We ran r²SCAN+U on a neutral O-site vacancy (V_O) in hexagonal FeMnSr2O6 [P6_3/mmc] (oxygen-rich environment) and found that its ΔE_f is 0.27 eV.
When Li4Re4O8BrF15 [Pm] is calculated with HSE06, the calculated E_g is 3.44 eV.
We ran r²SCAN on ThAu3N [P4/nmm] and found that its total magnetic moment per atom is 0.00 μB per atom.
We ran LDA against the same mixture on rhombohedral PbK4F6 [R-3c] (compare: mixture) and found that its formation energy with respect to competing phases (LDA) is 63 meV/atom.
We ran r²SCAN+rVV10 on Tl3VSe4 [I-43m] and found that its total magnetic moment per atom is 0.00 μB per atom.
When the F–Si(CH2)–O–Si(O)–CH3 dimer configuration (ε = +2%) is calculated with VASP (PBE, initial state), the O 1s chemical shift is -0.32 eV, the ΔE_B(Si 2p) of the left atom is 0.63 eV and the Si 2p core-level shift of the right atom is 0.43 eV.
We ran r²SCAN on zircon-type ZrSiO4 and found that its clamped-ion permittivity ε_∞ computed with the r2SCAN functional is 3.87. As measured, it has an electronic permittivity of 3.84 (zircon, above 10^12 Hz).
When S in Al45Ga3N48 is calculated with our DFT code (r²SCAN, Freysoldt), the depth of the thermodynamic transition level ε(+/−) is -0.167 eV and the U parameter of the defect centre is 0.536 eV.
When rhombohedral ZnMgNa2H6 [R-3] is calculated with HSE06, the calculated lowest direct bandgap is 2.57 eV.
When Li2PtGe2Si [Cmcm] is calculated with r²SCAN, the calculated E_g is 0.00 eV.
When WSe2 grown in a hydrogen ambient (10^−3.5 bar, 1000 °C, anion share 0.3) with Nb at a doping level of 10^19 cm⁻³ and given a post-growth anneal at 425 °C is calculated with our DFT code (r²SCAN) (remark: in holes, at the solubility limit), the log₁₀(doping limit/cm⁻³) is 21.02.
When malanite (Pt2CuS4) is calculated with r²SCAN, the D_calc is 7.82 g cm⁻³, the formation energy ΔE_cp relative to the most competing phases is 43 meV/atom, the E_coh is 4.26 eV/atom and the DOS at E_F is 0.52 per eV per atom.